With AM05, we obtain for MnFeCo2Ni6 in Pm, no. 6 (remark: doubtful: it includes the strain energy of another functional's geometry) a FeCoNi3–MnCoNi3 mixing energy (R3m endmembers as reference) of -5.391 meV/atom.